Simulation summary

W_Al substitution at the Σ3 (112)[1-10] STGB in CsCl-type RuAl, boundary loaded with 1.15 solute atoms per nm²; r2SCAN + Landauer transport (remark: this method missed its lab check on pure metals' clean boundaries; may not be converged); specific resistance added to the clean boundary's: 0.053 fΩ m²; specific resistance: 0.708 fΩ m²; mean electron reflection probability: 49.1 %; Landauer conductance per area: 0.6935 ×10¹⁵ S/m²
F-doped Σ5 (210)[001] symmetric tilt grain boundary in fcc Cu, substitutional solute on the Cu site, 3.5 atoms nm⁻²; PBEsol + Landauer transport (remark: the same calculation in r2SCAN missed its lab check on pure metals' clean boundaries); specific resistance added to the clean boundary's: 0.412 fΩ m²; specific resistance: 0.552 fΩ m²; mean electron reflection probability: 39.0 %; Landauer conductance per area: 0.7075 ×10¹⁵ S/m²
Ta substituting for Al at the Σ3 (112)[1-10] symmetric tilt grain boundary in CsCl-type NiAl, 1.24 solute atoms per nm²; r2SCAN + Landauer transport (remark: this method missed its lab check on pure metals' clean boundaries; may not be converged); specific resistance added to the clean boundary's: 0.188 fΩ m²; specific resistance: 0.479 fΩ m²; mean electron reflection probability: 33.4 %; Landauer conductance per area: 0.6975 ×10¹⁵ S/m²
H in bcc Mo (at the Σ7 (321)[-111] STGB), at interstitial sites, 5.38 atoms nm⁻² of solute; r2SCAN + Landauer transport (remark: this method missed its lab check on pure metals' clean boundaries; may not be converged); specific resistance added to the clean boundary's: 0.051 fΩ m²; specific resistance: 0.817 fΩ m²; mean electron reflection probability: 49.4 %; Landauer conductance per area: 0.6039 ×10¹⁵ S/m²
C at the (10-13)[1-210] symmetric tilt grain boundary in hcp Ru, at interstitial sites, 1.5 atoms nm⁻² of solute; PBEsol + Landauer transport (remark: the same calculation in r2SCAN missed its lab check on pure metals' clean boundaries; may not be converged); specific resistance added to the clean boundary's: 0.006 fΩ m²; specific resistance: 0.326 fΩ m²; mean electron reflection probability: 36.4 %; Landauer conductance per area: 1.115 ×10¹⁵ S/m²
P-doped Σ5 (210)[001] symmetric tilt grain boundary in fcc Rh, at interstitial sites, 6.19 atoms nm⁻² of solute; r2SCAN + Landauer transport (remark: this method missed its lab check on pure metals' clean boundaries; may not be converged); specific resistance added to the clean boundary's: 0.209 fΩ m²; specific resistance: 0.518 fΩ m²; mean electron reflection probability: 54.9 %; Landauer conductance per area: 1.061 ×10¹⁵ S/m²
Si at the Σ11 (113)[1-10] symmetric tilt grain boundary in fcc Ir, substituting for Ir, 8.16 solute atoms per nm²; r2SCAN + Landauer transport (remark: this method missed its lab check on pure metals' clean boundaries; the solute changed the boundary's structure; may not be converged); specific resistance added to the clean boundary's: 0.449 fΩ m²; specific resistance: 0.733 fΩ m²; mean electron reflection probability: 59.9 %; Landauer conductance per area: 0.8172 ×10¹⁵ S/m²
P on the Ni site at the (011) twin boundary in MnP-type NiSi, boundary loaded with 1.51 solute atoms per nm²; r2SCAN + Landauer transport (remark: this method missed its lab check on pure metals' clean boundaries; may not be converged); specific resistance added to the clean boundary's: 0.050 fΩ m²; specific resistance: 1.89 fΩ m²; mean electron reflection probability: 51.5 %; Landauer conductance per area: 0.2730 ×10¹⁵ S/m²